According to ωB97X-D3(BJ), gaseous PCl2(hmds)⁺ (doublet, cation of: (bis(trimethylsilyl)amino)dichlorophosphine) has a shortest P–Cl bond length (central atom to ligand) of 1.973 Å, a maximum centre-to-ligand P–Cl distance of 1.988 Å, a P–N distance of 1.579 Å, a chlorine–phosphorus–chlorine angle of 106 deg, a smallest Cl–P–N bond angle of 114 deg and a maximum Cl-P-N angle of 115 deg.